First-principles data

[DFT-LDA] Ta₂NbC₃ (space group P3̄m1, no. 164): density of states within about 0.4 eV of the Fermi level = 0.313 states/eV per atom
[DFT (PBE)] Fe2P (space group P-62m), Ni substituting for Fe (15-fold site), 16.7% Ni: density of states within about 0.4 eV of the Fermi level = 0.764 states/eV per atom, spin polarisation near the Fermi level = -43.68 %, net spin moment of the cell = 6.881 μB, largest spin moment on one atom = 2.048 μB
[PBE+D3(BJ)] TaMoS4 (space group P-6m2), Br substituting for S (next to 3 Ta), 1 in 16: density of states within about 0.4 eV of the Fermi level = 0.243 states/eV per atom
[DFT (PBE)] Heusler LiAg2Sn (space group Fm-3m): density of states within about 0.4 eV of the Fermi level = 0.252 states/eV per atom
[DFT (PBE)] Ga₄B₂P₅Sb (space group P3m1, no. 156): density of states within about 0.4 eV of the Fermi level = 0.115 states/eV per atom
[r2SCAN meta-GGA] WN (space group P6₃/mmc, no. 194), Sb on the W site (Sb_W) (site 2 of 2), 1 in every 16 substituted: density of states within about 0.4 eV of the Fermi level = 0.331 states/eV per atom
[DFT-LDA] C54 TiGe₂ (space group Fddd, no. 70), neutral Ge vacancy (V_Ge), 36-atom supercell: density of states within about 0.4 eV of the Fermi level = 0.463 states/eV per atom
[r2SCAN meta-GGA] Ta₃Ti (space group Fm3̄m, no. 225), neutral Ti vacancy (V_Ti), 32-atom supercell: density of states within about 0.4 eV of the Fermi level = 1.364 states/eV per atom
[DFT (PBEsol)] CoAg₂Cu (space group Cm, no. 8), neutral Co antisite on the Ag site (Co_Ag) (next to 7 Ag, 3 Co and 2 Cu), 24-atom supercell: density of states within about 0.4 eV of the Fermi level = 0.946 states/eV per atom, spin polarisation near the Fermi level = -67.02 %, net spin moment of the cell = 11.66 μB, largest spin moment on one atom = 1.755 μB
[r2SCAN meta-GGA] Si₆C₅Ge (space group Pmm2, no. 25): density of states within about 0.4 eV of the Fermi level = 0.074 states/eV per atom
[DFT (PBE)] hexagonal WC (space group P-6m2), P substituting for C, under +0.5% of biaxial strain in the (0001) plane, 1 in 18: density of states within about 0.4 eV of the Fermi level = 0.135 states/eV per atom
[revTPSS] C15 NaPt₂, Sr on the Na site (Sr_Na), 1 in every 8 substituted: density of states within about 0.4 eV of the Fermi level = 0.369 states/eV per atom
[DFT (PBEsol)] NaAlSi (space group P4/nmm, no. 129), Mg on the Na site (Mg_Na), x_Mg = 6.25%: density of states within about 0.4 eV of the Fermi level = 0.178 states/eV per atom
[r2SCAN meta-GGA] LaB₆ (space group Pm3̄m, no. 221), Ca on the La site (Ca_La), 1 in every 8 substituted: density of states within about 0.4 eV of the Fermi level = 0.126 states/eV per atom
[DFT (PBEsol)] Ta₃Mo₂CrN₆ (space group P3m1, no. 156): density of states within about 0.4 eV of the Fermi level = 0.435 states/eV per atom
[DFT-LDA] Ta₂NbAl₉ (space group C2/m, no. 12): density of states within about 0.4 eV of the Fermi level = 0.163 states/eV per atom
[rev-vdW-DF2] Ti₄ZnSnN₂ (space group P6̄m2, no. 187): density of states within about 0.4 eV of the Fermi level = 0.533 states/eV per atom
[DFT (PBEsol)] Ta₃TiC₄ (space group P4/mmm, no. 123), vanadium on the Ti site, 1 in every 4 substituted: density of states within about 0.4 eV of the Fermi level = 0.330 states/eV per atom
[DFT (PBEsol)] CoCu (space group R3̄m, no. 166), neutral Cu vacancy (V_Cu), 32-atom supercell: density of states within about 0.4 eV of the Fermi level = 1.010 states/eV per atom, spin polarisation near the Fermi level = -64.74 %, net spin moment of the cell = 25.11 μB, largest spin moment on one atom = 1.608 μB
[DFT (PBE)] ordered Hf₀.₅Zr₀.₅N (space group P1̄, no. 2), neutral N vacancy (V_N) (next to 4 Hf and 2 Zr), 32-atom supercell: density of states within about 0.4 eV of the Fermi level = 0.329 states/eV per atom
[DFT (PBE)] TiMoN2 (space group P63/mmc): density of states within about 0.4 eV of the Fermi level = 0.538 states/eV per atom
[r²SCAN+D3(BJ)] alpha-SnO (space group P4/nmm), N substituting for O, 12.5% N: density of states within about 0.4 eV of the Fermi level = 0.102 states/eV per atom
[WC] ordered Nb₃Al₀.₅Ga₀.₅ (space group Pm3̄, no. 200): density of states within about 0.4 eV of the Fermi level = 1.280 states/eV per atom
[DFT (PBE)] ordered WGe₀.₈Si₁.₂ (space group P1, no. 1): density of states within about 0.4 eV of the Fermi level = 0.182 states/eV per atom
[DFT-LDA] MnW3Co2Ni2 (space group Fmm2): density of states within about 0.4 eV of the Fermi level = 0.957 states/eV per atom, energy of mixing from Mn2CoNi and W2CoNi in the Pmmm structure = -10.51 meV/atom
[DFT-LDA] TiVRuC (space group P-3m1), neutral C vacancy (next to 6 V), 32-atom cell: density of states within about 0.4 eV of the Fermi level = 0.766 states/eV per atom
[r2SCAN meta-GGA] Si₄GeC₃ (space group P4̄3m, no. 215) (remark: doubtful): density of states within about 0.4 eV of the Fermi level = 0.079 states/eV per atom
[LAK] HfZr3CN3 (space group P3m1), O substituting for N (next to 1 C, 3 Hf, 1 N and 3 Zr), 16.7% O: density of states within about 0.4 eV of the Fermi level = 0.228 states/eV per atom
[DFT (PBEsol)] C15 CaAl2 (space group Fd-3m), neutral Al vacancy, 24-atom cell: density of states within about 0.4 eV of the Fermi level = 0.500 states/eV per atom
[r²SCAN+D3(BJ)-ATM] W₂Ta₃ (space group Fmmm, no. 69), neutral Ta antisite on the W site (Ta_W), 35-atom supercell: density of states within about 0.4 eV of the Fermi level = 0.869 states/eV per atom
[SCAN] LaPd2Ge2 (space group Fmmm), Al substituting for Ge, under +1.6% of biaxial strain in the (110) plane (on the ordered crystal's own axes), 10% Al: density of states within about 0.4 eV of the Fermi level = 0.595 states/eV per atom
[DFT (PBE)] PtPdSi₂ (space group Pmn2₁, no. 31): density of states within about 0.4 eV of the Fermi level = 0.265 states/eV per atom